## Bi5SbTe3Se6, sheet
r2SCAN meta-GGA results
remark: doubtful
ionisation energy: 5.58 eV

## InAs, (110) film, about 9 Å thick, with P for the outermost As
HSE06@PBE results
remark: doubtful: the k-mesh, or the interpolation on it, may be too coarse
ionisation energy: 5.45 eV

## SnPtSe₄ (C2/m, #12), atomically thin sheet, 1 layer
optB88-vdW results
ionisation energy: 5.78 eV

## tetragonal AgGaS₂, (110) facet, 8.2 Å film
HSE06@PBE results
ionisation energy: 6.80 eV

## LuF₃ (P-3m1, #164), (11-20) facet, 7.7 Å film
DFT (PBEsol) results
ionisation energy: 8.75 eV

## ordered Mg₀.₂Zn₀.₈S (Imm2, #44), (100) facet, 3.8 Å film
r2SCAN+D4 results
ionisation energy: 6.46 eV

## Ga₅PAs₂Sb₂ (Imm2, #44), (100) facet, 6.3 Å film
r2SCAN meta-GGA results
ionisation energy: 5.15 eV

## trirutile MgTa₂O₆, (001) facet, 18.4 Å film
DFT (PBEsol) results
ionisation energy: 7.45 eV

## AgCuI₂ (P3m1, #156), (11-20) facet, 10.8 Å film
DFT (PBEsol) results
ionisation energy: 5.02 eV

## CaAlAs (P3m1, #156), (11-20) facet, 9.9 Å film
PBE+D3(BJ) results
ionisation energy: 3.67 eV

## ordered Si₀.₅Ge₀.₅ (Pmm2, #25), (010) facet, 5.9 Å film, hydrogen-capped
HSE06@PBE results
ionisation energy: 5.14 eV

## orthorhombic MgGeN₂, (100) facet, 13.8 Å film
DFT (PBEsol) results
ionisation energy: 4.90 eV

## Ga₂S₃ (Imm2, #44), (100) facet, 12.6 Å film
DFT (PBE) results
ionisation energy: 5.98 eV

## chalcopyrite CdSnAs₂, (110) facet, 8.6 Å film
HSE06 hybrid DFT results
ionisation energy: 5.30 eV

## YSc₂N₃ (Immm, #71), (010) facet, 9.4 Å film
DFT (PBEsol) results
ionisation energy: 3.39 eV

## Al₃BN₄, atomically thin sheet
HSE06 hybrid DFT results
ionisation energy: 6.15 eV